Computed values

compound	system	theory	remark	result
OH-terminated amorphous SiO2 (4.1 OH nm⁻²)	reaction Ru(tmm)(CO)3 → Ru(tmm)(CO)2* + CO (Ru(tmm)(CO)3 = tricarbonyl(trimethylenemethane)ruthenium) at a full inhibitor layer of butanoic acid (bound by nPrCOOH + OH* → C4H7O2* + H2O; 3.4 per nm²), 1.45 nm² cell	rev-vdW-DF2//r2SCAN+rVV10	not checked against measurements; an unconfirmed saddle; one patch of a glass that a learned potential made; the slab has a lower form	saddle-point energy relative to the isolated reactants 1.47 eV; activation energy from the adsorbed state 2.11 eV; inhibitor-induced shift in transition-state energy (inhibited minus uninhibited surface, each at its best site) 0.38 eV
clean W(110) surface	reaction [C5H14NSi]* + TaCl5 → Cl* + [C5H14NSi]TaCl4* at a full inhibitor layer of (dimethylamino)trimethylsilane (bound by SiMe3(NMe2) → SiC5H14N* + ½ H2; 2.0 per nm²), 1.48 nm² cell	rev-vdW-DF2//r2SCAN+rVV10	not checked against measurements; an unconfirmed saddle; its electronic state is in doubt	saddle-point energy relative to the isolated reactants 0.17 eV; activation energy from the adsorbed state 0.76 eV